tetragonal ScTaO4 in P-4m2, #115 was studied in PBEsol, where its calculated minimum vertical band gap equals 3.000 eV.
Within r2SCAN, orthorhombic MgS3 in Pmm2, #25 (remark: doubtful) is found to have a mean density of states in a window of roughly ±0.2 eV centred on EF of 0.122 states/eV per atom.
orthorhombic RhCuAl in Pmmm, #47 (on the lattice of CoCuAl) was studied in PBEsol, where its calculated band gap Eg equals 0.0 eV.
Within r2SCAN, tetragonal PbZrO3 in P4mm, #99 is found to have a lattice parameter a of 4.138 Å, a c-axis length of 4.276 Å, a D_calc of 7.857 g/cm3 and an average nearest-neighbor distance of 2.140 Å. When PbZrO3 (Pbam) is measured, the density is 8.3 g/cm³.